With rev-vdW-DF2, we obtain for an ordered monolayer of the alcohol C18H38O (R-OH → RO* + H*, R = octadecyl, H* on a surface anion) on pristine α-Al<sub>2</sub>O<sub>3</sub>(0001) (2.56 molecules per nm², 1 per cell) a total number of gauche linkages in the tails of 0 per cell, a mean count of surface attachment bonds of 1 per molecule and a bond length between the molecule's anchoring O atom and the substrate Al of 1.74 Å.
Calculations on an ordered monolayer of the thiol C18H38S (R-SH → RS* + ½ H2, R = octadecyl) on bare TiN(100) surface (3.74 molecules per nm², 1 per cell) with rev-vdW-DF2 yield a total number of gauche linkages in the tails of 0 per cell, a mean count of surface attachment bonds of 1 per molecule and a bond length between the molecule's anchoring S atom and the substrate Ti of 2.39 Å.